Stillinger-Weber (force field) predicts that Cd4SSe3 in Cm (+1% uniaxial strain along [010]) has a strain energy per atom of 0.715 meV per atom and a tension-positive uniaxial stress of 0.843 GPa.

B3LYP predicts that ordered Ta0.5Nb0.5N in Cm has a calculated Eg of 1.47 eV.

LDA gives Ga3BP3Sb in Pmm2 a D_calc of 4.744 g/cm³, a mean distance to the closest neighbouring atom of 2.261 Å, a unit-cell parameter a of 3.721 Å, a cell length b of 3.772 Å, a lattice parameter c of 10.84 Å and a mean distance between the boron site and the 4 closest atoms of 2.198 Å.

PBE gives ScInYN3 in C2/m a CBM effective mass of 0.30 m_0.

AM05 predicts that NiZnGa2 in P-3m1 (under 6 GPa) has a cell volume per atom of 14.6 Å^3/atom.

PBE gives arsenopyrite (iron arsenide sulfide) ((100) plane strained biaxially by -2%) (remark: doubtful: the k-points may have missed a band edge, or a crossing of bands) a directionally averaged hole effective mass (harmonic mean) of 0.921 m_0.

PBE predicts that SnSi3CGe3 in Cm (-1.2% uniaxial strain along [001]) has a cell volume per atom of 20.2 Å^3/atom.

PBE0 gives ordered Sn0.25Ge0.75Se in Cmmm a calculated Eg of 0.00 eV.